Simulation summary

Calculations on Ga2Au8Mg (space group P-1, no. 2) with DFT-r2SCAN yield an elastic stiffness constant C44 of 33.0 GPa, an elastic stiffness constant C55 of 30.4 GPa, an elastic stiffness constant C66 of 31.8 GPa, an elastic stiffness constant C14 of 2.2 GPa, an elastic stiffness constant C15 of -2.3 GPa and an elastic stiffness constant C16 of 8.7 GPa.
With DFT-r2SCAN, we obtain for AlGa4Pt3La2 (space group P-4m2, no. 115) a per-atom electron population of the occupied La(5d) states of 2.0, a band center ε_5d − EF of occupied La states of -2.56 eV, a per-atom electron population of the occupied La(4f) states of 0.2, a band center ε_4f − EF of occupied La states of -1.88 eV, a per-atom electron population of the occupied Pt(5d) states of 8.9 and a band center ε_5d − EF of occupied Pt states of -3.51 eV.